Computed values

When a zero-bias junction of FE HfO2(001) (Pca2_1) with Ti-terminated TiN(111) on both sides (8 cation planes thick, rock-salt TiN strained to fit the film, abrupt single-domain model, polarization counted from cubic fluorite, with 1/2 F added for each outermost cation at its top interface, polarized toward the top interface, at the interface that the polarization points toward) is calculated with r2SCAN+rVV10 (remark: not checked against measurements), the maximum vertical offset Δz of the film's O from its outermost cations (positive toward the electrode) is 1.42 angstrom.
When a shorted capacitor of polar (Pca21) ZrO2 (001) between W(110) electrodes (8 cation planes thick, bcc W strained to fit the film, abrupt single-domain model, polarization counted from cubic fluorite, with 1/2 H added for each outermost cation at its top interface, polarized away from the top interface, at the interface that the polarization points away from) is calculated with r2SCAN+rVV10 (remark: not checked against measurements), the maximum vertical offset Δz of the film's O from its outermost cations (positive toward the electrode) is 1.42 angstrom.
We ran r2SCAN+rVV10 on a shorted capacitor of polar (Pca21) ZrO2 (111) between Ru(0001) electrodes (6 cation planes thick, hcp Ru strained to fit the film, abrupt single-domain model, polarization counted from cubic fluorite, with 1/2 O removed and 1/2 N added for each outermost cation at its top interface, polarized away from the top interface, at the interface that the polarization points away from) (remark: not checked against measurements) and found that its maximum vertical offset Δz of the film's O from its outermost cations (positive toward the electrode) is 0.76 angstrom.